{"compound": "fcc Rh(100) on a cubic TiCoSb(100) substrate", "method": "r2SCAN+rVV10", "remark": "this method failed a lab check: work of separation", "work of separation per unit area [J m-2]": 4.29}